First-principles data

Formula, Space group, Case, Method, Remark, Substitution energy [eV]
Pt2BiTe3, P-3m1, "Sn substituting for Bi, 1 in 6", r2SCAN+D3(BJ)+SOC, doubtful: it includes the strain energy of another functional's geometry, -0.2